First-principles data

With r²SCAN+SOC, we obtain for the (010) surface plane of Ga2CaSr2Ge2 in Immm, no. 71 (4.6 Å slab) an electronic density of states near the Fermi level (within about 0.2 eV) of 0.819 states/eV per atom.
With HSE06, we obtain for Zn2SnSiP4 in C2 a calculated electronic band gap of 2.05 eV.